Computed values

When the point defect V_{O}^{0} in wurtzite magnesium monoxide (Mg-rich environment, 36 atoms per supercell) is calculated with GGA-PBEsol, the E_f is 0.82 eV.